| compound | case | method | remark | result |
|---|---|---|---|---|
| a-InGaZnO4 at a low density of 5.53 g/cm³ | O atom (bonded to 1 In, 1 Ga and 1 Zn at 1.85 to 2.06 Å), defect-free quenched configuration #4 | LAK on r2SCAN geometries | such values missed their lab check; a learned potential made the glass | NQCC C_Q for ¹⁷O 4.46 MHz |
| amorphous In-Ga-Zn oxide (In:Ga:Zn = 10:1:1) | O atom (bonded to 4 In; 2.69 Å from the defect) at an O vacancy holding two H (charge +2; as one H on metal and a hydroxyl; the missing O was bonded to 4 In; nearest metals In at 2.1 Å, In at 2.2 Å, In at 2.3 Å, In at 2.3 Å and In at 3.4 Å) | LAK on r2SCAN geometries | such values missed their lab check; a learned potential made the glass; the sign means little, as η is near 1 | NQCC C_Q for ¹⁷O -1.38 MHz |
| amorphous In-Ga-Zn oxide (In:Ga:Zn = 4:2:3) | O atom (bonded to 1 Ga and 2 Zn at 1.83 to 1.92 Å), defect-free, quenched sample 6 | r2SCAN with semicore states | such values missed their lab check; a learned potential made the glass | NQCC C_Q for ¹⁷O 3.59 MHz |
| amorphous oxide with a metal composition of In:Ga:Zn = 1:3:2 | O atom (bonded to 2 In and 1 Ga; 2.98 Å from the defect) at an O vacancy (charge +2; the missing O was bonded to 1 In, 1 Ga and 1 Zn; nearest metals Zn at 2.4 Å, In at 2.5 Å, Ga at 2.8 Å, Zn at 3.1 Å and Zn at 3.3 Å) | r2SCAN | such values missed their lab check; a learned potential made the glass; the sign means little, as η is near 1 | NQCC C_Q for ¹⁷O -5.75 MHz; ηQ 0.95 |
| amorphous In-Zn oxide (In:Zn = 2:1) | O atom (bonded to 2 In and 1 Zn at 1.90 to 2.12 Å), defect-free, quenched sample 2 | r2SCAN with semicore states | such values missed their lab check; a learned potential made the glass | NQCC C_Q for ¹⁷O 2.62 MHz |
| amorphous In-Ga-Zn oxide (In:Ga:Zn = 2:1:3) | O atom (bonded to 1 In and 3 Zn; 2.90 Å from the defect) at an O vacancy holding one H (charge -1; as H on metal; the missing O was bonded to 2 In and 2 Zn; nearest metals Zn at 1.9 Å, In at 1.9 Å, Zn at 2.3 Å, In at 2.6 Å and Zn at 3.7 Å) | HSE06 on r2SCAN geometries | such values missed their lab check; a learned potential made the glass; it may ionize in a larger cell; metals trap two of the electrons, and in HSE06 such forms are almost never as stable as charge +1 | NQCC C_Q for ¹⁷O -3.05 MHz |
| amorphous oxide with a metal composition of In:Ga:Zn = 1:4:1 | O atom (bonded to 1 In and 2 Ga at 1.90 to 2.20 Å), defect-free quenched configuration #1 | HSE06 on r2SCAN geometries | such values missed their lab check; a learned potential made the glass | NQCC C_Q for ¹⁷O 5.84 MHz |
| amorphous In-Ga-Zn oxide (In:Ga:Zn = 3:1:1) | O atom (bonded to 3 In and 1 Zn at 2.02 to 2.61 Å), defect-free, quenched sample 4 | LAK on r2SCAN geometries | such values missed their lab check; a learned potential made the glass | NQCC C_Q for ¹⁷O 2.95 MHz |
| amorphous indium-gallium oxide (1:1 In:Ga) | O atom (of a hydroxyl; neighbours Ga at 1.90 Å (which has 4 O), Ga at 1.90 Å (4 O); H at 1.002 Å; 1.0 Å from the defect) at an O vacancy holding two H (charge +2; as one H on metal and a hydroxyl; the missing O was bonded to 1 In and 2 Ga; nearest metals In at 2.0 Å, Ga at 2.2 Å, Ga at 2.2 Å, Ga at 3.2 Å and In at 3.3 Å) | LAK on r2SCAN geometries | such values missed their lab check; a learned potential made the glass; the structure isn't a minimum in HSE06 | NQCC C_Q for ¹⁷O 5.75 MHz; ηQ 0.35 |
| amorphous indium-gallium oxide (3:1 In:Ga) | O atom (bonded to 3 In; 2.90 Å from the defect) at an O vacancy holding two H (charge +2; as one H on metal and a hydroxyl; the missing O was bonded to 1 In and 2 Ga; nearest metals In at 1.8 Å, Ga at 1.8 Å, Ga at 2.7 Å, Ga at 2.9 Å and Ga at 3.5 Å) | LAK on r2SCAN geometries | such values missed their lab check; a learned potential made the glass | NQCC C_Q for ¹⁷O -2.57 MHz |
| amorphous oxide with a metal composition of In:Ga:Zn = 1:1:2 | O atom (bonded to 2 In and 2 Zn at 1.94 to 2.30 Å), defect-free quenched configuration #3 | LAK on r2SCAN geometries | such values missed their lab check; a learned potential made the glass | NQCC C_Q for ¹⁷O -2.22 MHz |
| amorphous indium-gallium oxide (1:2 In:Ga) | O atom (bonded to 1 In and 2 Ga; 3.09 Å from the defect) at an O vacancy (charge 0; the missing O was bonded to 2 In and 2 Ga; nearest metals Ga at 1.5 Å, In at 1.9 Å, In at 2.3 Å, Ga at 2.5 Å and Ga at 3.4 Å) | HSE06 on r2SCAN geometries | such values missed their lab check; a learned potential made the glass | NQCC C_Q for ¹⁷O 4.84 MHz |
| amorphous In-Zn oxide (In:Zn = 1:3) | O atom (bonded to 4 Zn; 2.89 Å from the defect) at interstitial H (charge -1; as a hydroxyl; nearest metals Zn at 2.2 Å, Zn at 2.4 Å, Zn at 2.4 Å, Zn at 2.4 Å and Zn at 2.4 Å) | LAK on r2SCAN geometries | such values missed their lab check; a learned potential made the glass; it may ionize in a larger cell; metals trap two of the electrons, and in HSE06 such forms are almost never as stable as charge +1 | NQCC C_Q for ¹⁷O 1.43 MHz |
| amorphous oxide with a metal composition of In:Ga:Zn = 4:1:1 | O atom (bonded to 2 In and 1 Ga; to 3 In and 1 Ga without the defect; 2.30 Å from the defect) at interstitial H (charge -1; as H on metal; nearest metals In at 1.8 Å, In at 2.0 Å, In at 2.9 Å, In at 3.0 Å and Ga at 3.0 Å) | LAK on r2SCAN geometries | such values missed their lab check; a learned potential made the glass; usually not the lowest form at this charge | NQCC C_Q for ¹⁷O 5.34 MHz |
| amorphous oxide with a metal composition of In:Ga:Zn = 2:2:1 | O atom (bonded to 2 In and 1 Ga; 2.90 Å from the defect) at interstitial H (charge -1; as a hydroxyl; nearest metals In at 2.6 Å, Ga at 2.7 Å, In at 2.8 Å, In at 2.9 Å and In at 2.9 Å) | LAK on r2SCAN geometries | such values missed their lab check; a learned potential made the glass; the structure isn't a minimum in HSE06; metals trap two of the electrons, and in HSE06 such forms are almost never as stable as charge +1; includes a lasting rearrangement of the glass | NQCC C_Q for ¹⁷O 4.49 MHz |
| amorphous oxide with a metal composition of In:Ga:Zn = 1:2:1 | O atom (bonded to 3 Ga; 3.32 Å from the defect) at an O vacancy (charge 0; the missing O was bonded to 3 Ga; nearest metals Ga at 1.6 Å, Ga at 1.6 Å, Ga at 2.4 Å, Ga at 3.2 Å and Zn at 3.4 Å) | HSE06 on r2SCAN geometries | such values missed their lab check; a learned potential made the glass | NQCC C_Q for ¹⁷O 6.28 MHz |